C8H16N4S2 (#2); r2SCAN+rVV10; average electron effective mass 6.40 m_e
KP5 (Pmc21); r2SCAN+rVV10; average electron effective mass 0.94 m_e
Zn3Mn3(AsO4)4 (#14); r2SCAN+U; average electron effective mass 0.39 m_e
sodium thorium tungsten oxide Na4ThW4O16 (#88); r2SCAN; average electron effective mass 6.10 m_e
Ba2SnTe2S2 (#11); r2SCAN+rVV10; average electron effective mass 0.37 m_e
C33H34BLiN2O6 (#1); r2SCAN+rVV10; average electron effective mass 29.00 m_e
cobalt vanadium oxide Co3V2O8 (#36); r2SCAN+U; average electron effective mass 4.80 m_e
HgSnBrCl (#6); r2SCAN+rVV10; average electron effective mass 0.47 m_e